DFT results

According to r2SCAN meta-GGA, the recoil ejection of Cl from the surface of initially bare cubic TaN(100), then modified (added Cl: 2.6 per nm²) (kick along the outward normal to the Cl atom, which has 1 Cl-Ta bond to the surface and is outermost, 0.77 nm² cell at 0 K) has a length of its Cl-Ta bond to the surface (before the kick) of 2.40 Å, a Bader charge of the kicked Cl (before the kick) of -0.66 e and a mean Bader charge of the Ta bonded to it (before the kick) of 2.06 e.